Simulation summary

When Ga2 In1 N3 Zr6 in C2/m (on the lattice of Zr6AlGa2N3) is calculated with PBEsol, the DOS within ~0.4 eV of EF is 0.382 states/eV per atom.